First-principles data

DFT (r2SCAN) run on Mo6NiRh (Pm-3) finished: cell volume per atom = 14.9 A^3/atom
DFT (r2SCAN) run on LaScCu3Ni (P3m1) finished: cell volume per atom = 17.7 A^3/atom
hybrid DFT (HSE06) run on Mg2Sc2Pd5Pt7 (I-42m) finished: cell volume per atom = 15.4 A^3/atom
DFT (PBEsol) run on Ta8Nb (I4/mmm) finished: cell volume per atom = 17.7 A^3/atom